Within HISS, Al$_{2}$Co$_{2}$Si [P$\bar{3}$m1] (uniaxial [0001] strain of -1%) is found to have a density of electronic states g(E) within roughly 0.2 eV on either side of the Fermi level of 0.392 states/eV per atom, a strain energy of 1.064 meV atom⁻¹ and a tension-positive uniaxial stress of -2.762 GPa.
Within DFT (PBEsol), AuInSn [Ima2] is found to have a density of electronic states g(E) within roughly 0.2 eV on either side of the Fermi level of 0.422 states/eV per atom.
AuTiZr$_{2}$ [P4$_{2}$/mmc] was studied in WC, where its density of electronic states g(E) within roughly 0.2 eV on either side of the Fermi level equals 1.112 states/eV per atom.
Within r2SCAN meta-GGA, FeNi$_{4}$ [Immm] is found to have a density of electronic states g(E) within roughly 0.2 eV on either side of the Fermi level of 0.917 states/eV per atom, a spin polarization ratio near the Fermi energy of -69.01 % and a largest local magnetic moment (spin contribution) of 3.048 μB.
Within r2SCAN meta-GGA, N$_{5}$Nb$_{3}$V$_{2}$ [P$\bar{6}$m2] is found to have a density of electronic states g(E) within roughly 0.2 eV on either side of the Fermi level of 0.125 states/eV per atom.
CrPt$_{2}$ [Immm] was studied in r2SCAN+rVV10 (remark: not the ground state; doubtful), where its density of electronic states g(E) within roughly 0.2 eV on either side of the Fermi level equals 0.835 states/eV per atom and its mean Fermi velocity ⟨v$_{F}$⟩ equals 3.762 10⁵ m/s.
GaInScY [P4mm] was studied in HSE06 hybrid DFT, where its density of electronic states g(E) within roughly 0.2 eV on either side of the Fermi level equals 0.445 states/eV per atom and its mean Fermi velocity ⟨v$_{F}$⟩ equals 4.721 10⁵ m/s.
AsGe$_{4}$P$_{3}$ [I4mm] (P = 9 GPa) was studied in r2SCAN+SOC, where its density of electronic states g(E) within roughly 0.2 eV on either side of the Fermi level equals 0.178 states/eV per atom.